According to r²SCAN, Si-doped InGaZnO4 (R3m, 11.1% of Ga sites substituted, 1.4×10²¹ cm⁻³) (layered Ga/Zn ordering, periodically repeated neutral impurities, r2SCAN lattice of the pure host crystal, spin-orbit coupling not included) (remark: not checked against measurements) has a calculated host Eg without dopants of 1.749 eV. According to r2SCAN+rVV10//rev-vdW-DF2, Mo(cyclo[C(CH2CH2)CHCHCHCH])(EtCp) adsorbed on Mo(110) (remark: the same calculation in rev-vdW-DF2 missed its lab check) has a formation energy with Mo(s), CH4(g) and H2(g) as reference states of 11.82 eV. According to rev-vdW-DF2, Ru(acac)3 adsorbed on Ru(0001) precovered with 15.7 Si per nm² (1.59 nm² cell, acac: acetylacetonate) (remark: the search may have missed a lower arrangement of the layer) has a Bader charge on the adsorbate (net) of 0.07 e, a work-function difference between the surface with and without the adsorbate of -0.93 eV and a harmonic ν_max of the adsorbate of 3109 1/cm. According to PBE0-D3(BJ)//ωB97X-D3(BJ), the gas-phase dissociative electron attachment e⁻ + 1,3-C4F6 → CF2CFCCF2⁻ + F (parent molecule: hexafluoro-1,3-butadiene) (remark: not checked against measurements) has a 0 K thermochemical threshold energy of 2.35 eV.